When the carbon-depositing step CH3C(O)2CHC(C)O* → CH3C(O)2CHCO* + C* on the (100) face of rhodium is calculated with harmonic transition-state theory on rev-vdW-DF2 (remark: this method missed its lab check on barriers), the log10 of the forward rate coefficient in s⁻¹ at 200 °C is 5.0, the log10 of the forward rate coefficient in s⁻¹ at 300 °C is 6.5, the log10 of the forward rate coefficient in s⁻¹ at 400 °C is 7.6 and the log10 of the reverse rate constant in s⁻¹ at 300 °C, per site at unit coverages is -2.9.
We ran harmonic transition-state theory on rev-vdW-DF2 on Si2H6(ads) → SiH3SiH2(ads) + H(ads) on Mo(110) at an I precoverage of 6.2 nm⁻² (in-plane cell area 1.12 nm²) (remark: this method missed its lab check on clean surfaces' barriers; it may split as it lands; the saddle is mainly another motion than the bond's breaking; may be too fast, as any rise to the separated fragments isn't counted; a reactant or product has no intact minimum) and found that its log10 of the forward rate coefficient in s⁻¹ at 200 °C is 10.2, its log10 of the forward rate coefficient in s⁻¹ at 300 °C is 10.3 and its log10 of the forward rate coefficient in s⁻¹ at 400 °C is 10.4.
We ran harmonic transition-state theory on rev-vdW-DF2 on N2O(ads) → NO(ads) + N(ads) on Ru(0001) at a CH2CHCHCH2 precoverage of 2.0 nm⁻² (in-plane cell area 1.02 nm²) (remark: this method missed its lab check on clean surfaces' barriers) and found that its log10 of the forward rate coefficient in s⁻¹ at 200 °C is 11.7, its log10 of the forward rate coefficient in s⁻¹ at 300 °C is 11.9, its log10 of the forward rate coefficient in s⁻¹ at 400 °C is 12.1, its log10 of the reverse rate constant in s⁻¹ at 300 °C, per site at unit coverages is -6.1 and its log10 of the reactive uptake coefficient at 300 °C, excluding site blocking by the layer is 0.0.
When the reaction Hhfac* → hfac* + H* on Ir(100) (Hhfac: hexafluoroacetylacetone (enol), hfac: hexafluoroacetylacetonate) is calculated with harmonic transition-state theory on RPBE//rev-vdW-DF2, the log10 of the forward rate coefficient in s⁻¹ at 200 °C is 6.2, the log10 of the forward rate coefficient in s⁻¹ at 300 °C is 7.5, the log10 of the forward rate coefficient in s⁻¹ at 400 °C is 8.5, the log10 of the reverse rate constant in s⁻¹ at 300 °C, per site at unit coverages is 4.5 and the log10 of the reactive sticking probability at 300 °C is -8.7.
When the decomposition of chemisorbed or physisorbed CH3CH2CH2 to surface-bound CH3CHCH2 and H on Co/Si-terminated CoSi2(110) is calculated with harmonic transition-state theory on rev-vdW-DF2 (remark: this method missed its lab check on barriers), the log10 of the forward rate coefficient in s⁻¹ at 200 °C is 6.8, the log10 of the forward rate coefficient in s⁻¹ at 300 °C is 7.9, the log10 of the forward rate coefficient in s⁻¹ at 400 °C is 8.7 and the log10 of the reverse rate constant in s⁻¹ at 300 °C, per site at unit coverages is 6.7.
We ran harmonic transition-state theory on rev-vdW-DF2 on the reaction Al(EtCp)(CH3)* → Al(CH3)* + (EtCp)* on Al/Ru-terminated RuAl(110) (remark: this method missed its lab check on barriers; an adsorbate's ring lies on the surface, and has nearly left its metal) and found that its log10 of the forward rate coefficient in s⁻¹ at 200 °C is 12.0, its log10 of the forward rate coefficient in s⁻¹ at 300 °C is 12.2 and its log10 of the forward rate coefficient in s⁻¹ at 400 °C is 12.3.
We ran harmonic transition-state theory on optB88-vdW//rev-vdW-DF2 on the elementary step Al(CH3)2Cl* → Al(CH3)2* + Cl* on NiAl(110) (Al/Ni termination) precovered with 7.5 Cl nm⁻² (in-plane cell area 0.94 nm²) (remark: the same calculation in rev-vdW-DF2 missed its lab check on clean surfaces' barriers; the layer rearranges into a higher form than its reference, and a lower one may exist; an adsorbed state may be short-lived; no saddle was found on the path; may be too fast, as any rise to the separated fragments isn't counted) and found that its log10 of the forward rate coefficient in s⁻¹ at 200 °C is 3.5, its log10 of the forward rate coefficient in s⁻¹ at 300 °C is 5.3 and its log10 of the forward rate coefficient in s⁻¹ at 400 °C is 6.6.
When the reaction Cu(P(CH3)3)(Cp)* → Cu(P(CH3)3)* + (Cp)* on Al-terminated θ-CuAl2(001) precovered with 6.6 CH3 per nm² (in-plane cell area 1.83 nm²) is calculated with harmonic transition-state theory on optB88-vdW//rev-vdW-DF2 (remark: the same calculation in rev-vdW-DF2 missed its lab check on clean surfaces' barriers; the surface itself rearranges; the saddle has no imaginary mode on a rigid slab; the layer rearranges into a higher form than its reference, and a lower one may exist; may be too fast, as any rise to the separated fragments isn't counted), the log10 of the forward rate coefficient in s⁻¹ at 200 °C is 4.1, the log10 of the forward rate coefficient in s⁻¹ at 300 °C is 5.2 and the log10 of the forward rate coefficient in s⁻¹ at 400 °C is 5.9.
We ran harmonic transition-state theory on RPBE//rev-vdW-DF2 on the reaction AlH(N(CH3)3)* → AlH* + N(CH3)3* on Al-terminated D023-ZrAl3(110) and found that its log10 of the forward rate coefficient in s⁻¹ at 200 °C is 8.2, its log10 of the forward rate coefficient in s⁻¹ at 300 °C is 9.1, its log10 of the forward rate coefficient in s⁻¹ at 400 °C is 9.8 and its log10 of the reverse rate constant in s⁻¹ at 300 °C, per site at unit coverages is 8.1.
We ran harmonic transition-state theory on r2SCAN+rVV10//rev-vdW-DF2 on the decomposition of SiH2I2* to SiH2I* + I* over Ni/Si-terminated NiSi(111) in the presence of preadsorbed atomic chlorine (6.9 atoms/nm²) (in-plane cell area 1.16 nm²) (remark: the same calculation in rev-vdW-DF2 missed its lab check on clean surfaces' barriers; it may split as it lands; the barrier may be too low, as DFT didn't follow the whole path) and found that its log10 of the forward rate coefficient in s⁻¹ at 200 °C is -1.1, its log10 of the forward rate coefficient in s⁻¹ at 300 °C is 1.3 and its log10 of the forward rate coefficient in s⁻¹ at 400 °C is 2.9.